First-principles data

Task: estimate the r2SCAN result for WC (P-6m2) (WC-type structure, in compression along [2-1-10], other stresses relaxed) (remark: not checked against measurements; approximate; only a few wavevectors were tested).
Answer: ideal strength (true stress, limited by phonon instability) 218.6 GPa and compressive ε_eng at instability onset 20.9 %

Task: estimate the r2SCAN result for cubic platinum (Fm3̄m, No. 225) ([100] tensile deformation with full transverse and shear relaxation) (remark: not checked against measurements; a lower, probably false magnetic state was set aside; approximate; only a few wavevectors were tested).
Answer: true stress at the onset of the first instability (elastic) 8.31 GPa and critical engineering tensile strain εc for the first lattice instability 6.0 %

Task: estimate the r2SCAN result for cubic magnesium aluminate (Fd3̄m, No. 227) (spinel structure, uniaxial tension along [100], other stresses relaxed) (remark: not checked against measurements; approximate; only a few wavevectors were tested).
Answer: ideal strength (true stress, limited by phonon instability) 23.5 GPa and critical engineering tensile strain εc for the first lattice instability 15.1 %

Q: What does r2SCAN give for cubic platinum dialuminide (Fm3̄m, No. 225) (fluorite structure, [111] tension at a constant hydrostatic pressure of 4 GPa, other stress components relaxed, stress and strain relative to the hydrostatic state) (remark: not checked against measurements; an upper bound; only a few wavevectors were tested)?
A: The true stress at the onset of the first instability (elastic) is 12.8 GPa and the critical engineering tensile strain εc for the first lattice instability is 12.5 %.